## MnNiAl₂ (P4/mmm)
r²SCAN results
atomic volume: 12.8 A^3/atom

## ordered Zr₀.₅Ti₀.₅O₂ (P2₁)
DD-r2SCANH with spin-orbit coupling results
E_g^dir − E_g (DD-r2SCANH): 0.03 eV

## Ni₂PdSb (I4/mmm)
r²SCAN results
atomic volume: 13.8 A^3/atom

## NaPd₃H (Amm2)
r²SCAN results
theoretical band gap E_g: 0.00 eV